When Rh3InSnS2 in R-3m is calculated with r²SCAN, the E_form is -0.61 eV/atom.

We ran r2SCAN+U on monoclinic Mn2 O12 Ru1 Sr6 in C2/m and found that its 4d-projected local density of states at the Fermi level per eV per strontium atom is 0.002, its 3d-projected local density of states at the Fermi level per eV per manganese atom is 0.22, its 4d-projected local density of states at the Fermi level per eV per ruthenium atom is 0.054 and its 2p-projected local density of states at the Fermi level per eV per oxygen atom is 0.021.

We ran r²SCAN on monoclinic Al2 Sr2 Zn1 in C2/m and found that its unscreened plasma energy of the conduction electrons is 2.83 eV, its unscreened plasma energy (minimum over polarisation directions) is 2.33 eV, its energy of the lowest plasmon mode is 11.08 eV, its Q_LSP (−ε′/ε″) at 633 nm is 0.21, its opaque-surface solar absorptance α_sol is 43 % and its visible light transmittance of a 10 nm film is 29 %.

We ran r²SCAN on monoclinic H3 K1 O6 P2 in P2₁/c and found that its energy separation between the two highest valence bands is 0.00 eV.

When monoclinic As1 C1 Li2 Mn1 O7 in P2₁/m is calculated with r2SCAN+U, the average QTAIM atomic volume of Li is 3.6 Å³, the average QTAIM atomic volume of Mn is 8.2 Å³, the average QTAIM atomic volume of C is 3.5 Å³, the average QTAIM atomic volume of As is 7.5 Å³ and the average QTAIM atomic volume of O is 16.0 Å³.

When cubic Br6 Dy1 Li1 Rb2 in Fm3̄m is calculated with GW (G0W0@r2SCAN) (remark: 4f levels left out), the computed smallest direct gap is 6.94 eV, the quasi-particle pole strength at the valence band top is 0.81 and the QP renormalization factor Z_CBM is 0.86.

When orthorhombic Cu1 In1 Np1 Se3 in Cmcm is calculated with HSE, the computed bandgap energy is 0.88 eV.

We ran r²SCAN on Fr5OsO6 in C2/m and found that its E_form is -1.39 eV/atom.

We ran r2SCAN+rVV10 shifted to the HSE06 gap on orthorhombic Ba1 Ca1 P2 Zn1 in Cmc2₁ and found that its computed absorption onset energy minus bandgap is 0.76 eV, its direct absorption onset at α = 10 μm⁻¹ is 2.07 eV, its α_direct at λ = 589 nm is 10 per μm and its ideal solar cell efficiency for a 0.5 μm thick absorber with direct absorption only is 10.4 %.

When triclinic Mg1 O7 P2 V1 in P1̄ is calculated with r2SCAN+U, the vanadium 3d occupation number per atom is 3.4, the occupied V 3d band center relative to the valence band maximum is -0.69 eV, the phosphorus 3p occupation number per atom is 0.9, the occupied P 3p band center relative to the valence band maximum is -7.95 eV, the oxygen 2p occupation number per atom is 4.9 and the occupied O 2p band center relative to the valence band maximum is -5.70 eV.

We ran r2SCAN+rVV10 on trigonal Br6 La1 Mg1 Rb1 in P3̄1c and found that its E_form is -1.98 eV/atom.

We ran r²SCAN on Ag6Zn5In in Cmmm and found that its bare plasma frequency ω_pl is 8.06 eV, its √⟨v_F²⟩ is 13.2 ×10⁵ m/s, its resistivity–mean free path product (ρλ) is 10.4 ×10⁻¹⁶ Ω m², its minimum plasma frequency is 7.53 eV, its Drude plasma energy (maximum over directions) is 8.42 eV and its resistivity × MFP along the best axis is 9.63 ×10⁻¹⁶ Ω m².

When Cr5MnCo6 in Cmmm is calculated with r²SCAN, the bare plasma frequency ω_pl is 3.50 eV, the √⟨v_F²⟩ is 2.99 ×10⁵ m/s, the resistivity–mean free path product (ρλ) is 13.5 ×10⁻¹⁶ Ω m², the minimum plasma frequency is 3.41 eV, the Drude plasma energy (maximum over directions) is 3.58 eV and the resistivity × MFP along the best axis is 12.6 ×10⁻¹⁶ Ω m².

We ran r2SCAN+rVV10 on triclinic CaS₂O₃·6H₂O in P1̄ and found that its hydrogen 1s occupation number per atom is 0.4, its occupied H 1s band center relative to the valence band maximum is -7.28 eV, its sulfur 3p occupation number per atom is 3.0, its occupied S 3p band center relative to the valence band maximum is -2.09 eV, its oxygen 2p occupation number per atom is 5.0 and its occupied O 2p band center relative to the valence band maximum is -3.99 eV.

When Ti4SbN2S in P-6m2 is calculated with r²SCAN, the ⟨q_Bader⟩(Ti) is 1.53 e, the ⟨q_Bader⟩(Sb) is -0.96 e, the ⟨q_Bader⟩(N) is -1.92 e and the ⟨q_Bader⟩(S) is -1.32 e.

When Rb2PuBr6 in P21/c is calculated with r2SCAN+U, the E_form is -1.84 eV/atom.

We ran r2SCAN+U on trigonal F6 Mn1 Pb1 Zn1 in P3̄1c and found that its manganese 3d occupation number per atom is 5.1, its occupied Mn 3d band center relative to the valence band maximum is -1.77 eV, its fluorine 2p occupation number per atom is 5.7 and its occupied F 2p band center relative to the valence band maximum is -4.37 eV.

We ran r2SCAN+U on rhombohedral Mo1 O6 Ti1 V2 in R3 and found that its titanium 3d occupation number per atom is 1.9, its occupied Ti 3d band center relative to the valence band maximum is -5.33 eV, its vanadium 3d occupation number per atom is 3.3, its occupied V 3d band center relative to the valence band maximum is -1.95 eV, its molybdenum 4d occupation number per atom is 4.1 and its occupied Mo 4d band center relative to the valence band maximum is -3.65 eV.

We ran r2SCAN shifted to the HSE06 gap on delafossite CuTaN2 in R-3m and found that its ordinary refractive index at 589 nm is 4.41 and its RI at 589 nm (along c) is 3.77.

We ran HSE on monoclinic Ho2 K3 Pm1 Se6 in C2/m (remark: 4f levels left out) and found that its computed bandgap energy is 2.69 eV.

When monoclinic Na2 Pb3 Pu1 S6 in C2/m is calculated with r2SCAN+rVV10 shifted to the HSE06 gap, the real part of the refractive index for E ∥ a at 589 nm is 2.87, the refractive index n for 589 nm light polarised normal to (001) is 3.08 and the refractive index for 589 nm light polarised parallel to the b-axis is 3.07.

We ran r²SCAN on tetragonal UNCl (uranium nitride chloride) in P4/nmm and found that its ⟨q_Bader⟩(U) is 2.30 e, its ⟨q_Bader⟩(N) is -1.55 e and its ⟨q_Bader⟩(Cl) is -0.75 e.

When cubic H8 Li6 Ni1 in Fm3̄m is calculated with r²SCAN, the distance between the nearest nickel and hydrogen atoms is 1.69 Å and the distance between the nearest lithium and hydrogen atoms is 1.97 Å.

We ran r2SCAN + SOC on rhombohedral Au1 N1 Sr2 in R3̄m and found that its valence-band spin splitting Δ_v is 0.00 meV, its valence-band spin-splitting coefficient α is 0.00 eV Å, its spin splitting of the conduction band is 0.00 meV and its coefficient α of the linear-in-k spin splitting in the conduction band is 0.00 eV Å.

When tetragonal Ga6 La1 Zn1 in P4/mmm is calculated with r²SCAN, the minimum Ga–Ga interatomic distance is 2.44 Å, the distance between the nearest zinc and gallium atoms is 2.62 Å and the distance between the nearest lanthanum and gallium atoms is 3.35 Å.

When monoclinic Ag1 F2 O2 in C2/m is calculated with r2SCAN+rVV10, the hole effective mass m_h* at 3° from [100] is 2.9 m₀, the hole mass 3° off the ab-plane normal is 7.9 m₀ and the b-axis hole effective mass is 12 m₀.

We ran r²SCAN on Mn5Ge3 in P63/mcm and found that its electric field gradient V_zz at Ge is 8.40 ×10²¹ V/m², its EFG asymmetry parameter η at the Ge site is 0.64, its magnitude of the Ge quadrupole coupling constant is 39.8 MHz and its highest nuclear quadrupole resonance frequency of germanium is 6.41 MHz.

We ran r²SCAN on antimony-121 Mössbauer spectra of rhombohedral Ca1 Fe2 O24 P6 Sb2 in R3̄ and found that its chemical isomer shift of antimony with respect to InSb is 9.49 mm/s, its Sb Mössbauer quadrupole coupling constant e²qQ is -0.34 mm/s, its electric field gradient V_zz at Sb is 0.77 ×10²¹ V/m² and its EFG asymmetry parameter η at the Sb site is 0.00.

When hexagonal Ba1 Ge4 Rh6 in P6̄m2 is calculated with r²SCAN, the imaginary part of the interband dielectric function at 0.5 eV is 38, the imaginary part of the interband dielectric function at 0.75 eV is 47, the imaginary part of the interband dielectric function at 1 eV is 33, the imaginary part of the interband dielectric function at 1.25 eV is 29, the imaginary part of the interband dielectric function at 1.5 eV is 28 and the imaginary part of the interband dielectric function at 2 eV is 23.

When monoclinic Co3 Fe2 Pt2 in C2/m is calculated with r²SCAN, the 3d-projected local density of states at the Fermi level per eV per iron atom is 0.47, the 3d-projected local density of states at the Fermi level per eV per cobalt atom is 0.50 and the 5d-projected local density of states at the Fermi level per eV per platinum atom is 0.28.

We ran r²SCAN on orthorhombic K1 Na1 P3 in Fmmm and found that its hole effective mass along the c axis is 0.47 m₀, its b-axis hole effective mass is 0.63 m₀ and its hole effective mass along the a axis is 0.77 m₀.

We ran r2SCAN+rVV10 on trigonal Cs2 I6 Li1 Rh1 in P3̄m1 and found that its electric field gradient V_zz at Cs is 4.03 ×10²¹ V/m², its EFG asymmetry parameter η at the Cs site is 0.00, its magnitude of the Cs quadrupole coupling constant is 0.334 MHz, its highest nuclear quadrupole resonance frequency of cesium is 0.072 MHz, its electric field gradient V_zz at Li is 0.018 ×10²¹ V/m² and its EFG asymmetry parameter η at the Li site is 0.00.